Calculations on the surface reaction N$_{2}$H$_{4}$(ads) + Br(ads) → NH$_{2}$NH(ads) + HBr(ads) on Mo(110) bearing 5.3 preadsorbed Br per nm² (surface cell area 1.12 nm²) with optB88-vdW//rev-vdW-DF2 (remark: the same calculation in rev-vdW-DF2 missed its lab check on clean surfaces' barriers; the layer rearranges into a higher form than its reference, and a lower one may exist) yield a reverse activation barrier from the separately adsorbed products of 0.72 eV. With optB88-vdW//rev-vdW-DF2, we obtain for the elementary step *N$_{2}$H$_{4}$ → 2 *NH$_{2}$ on Ru(0001) in the presence of 5.9 preadsorbed NH species per nm² (surface cell area 1.02 nm²) (remark: the same calculation in rev-vdW-DF2 missed its lab check on clean surfaces' barriers; the layer rearranges into a lower form than its reference) a reverse activation barrier from the separately adsorbed products of 2.01 eV. With rev-vdW-DF2, we obtain for the reaction N2* → 2 N* on Si-terminated tetragonal MoSi2(112) precovered with 9.7 N per nm² (1.24 nm² cell) (remark: this method missed its lab check on clean surfaces' barriers; the surface itself rearranges; the layer rearranges into a lower form than its reference; the layer has a lower arrangement that the search missed; may include a further rebuilding of the surface) a reverse activation barrier from the separately adsorbed products of 1.82 eV. Calculations on bond cleavage in SiH$_{3}$Cl* giving SiH$_{2}$Cl* + H* on Si-terminated C54-TiSi$_{2}$(111) after preadsorption of 10.3 Cl atoms nm⁻² (surface cell area 1.36 nm²) with rev-vdW-DF2 (remark: this method missed its lab check on clean surfaces' barriers; the surface itself rearranges; the layer rearranges into a lower form than its reference; an adsorbed state may be short-lived; the layer has a lower arrangement that the search missed; counts from the reactant's rearranged layer; the top may be too high, as its layer is in a higher form than the reactant's; may include a further rebuilding of the surface) yield a reverse activation barrier from the separately adsorbed products of 1.57 eV.